First-principles data

[WO2F3(H2O)]⁻ dissolved in water (singlet with a distorted octahedral ligand arrangement) was studied in B3LYP-D4/C-PCM with no outer waters, where its shortest bond length from W to F equals 1.932 Å, its longest bond length from W to F equals 1.999 Å, its shortest bond length from W to oxo equals 1.732 Å, its longest bond length from W to oxo equals 1.746 Å and its bond length from W to water equals 2.368 Å.